Simulation summary

Q: What does HSE06 on r2SCAN geometries give for a Zn atom (bonded to 4 O; 3.59 Å from the defect) (the lower in coupling of 2 such) at an O vacancy (charge +2; the missing O was bonded to 1 In and 3 Zn; nearest metals Zn at 2.4 Å, Zn at 2.5 Å, Zn at 2.7 Å, Zn at 3.1 Å and In at 3.1 Å) in amorphous InZnO_x (In/Zn = 1/5) (remark: such values missed their lab check; a learned potential made the glass; includes a lasting rearrangement of the glass)?
A: The ⁶⁷Zn C_Q is 13.7 MHz.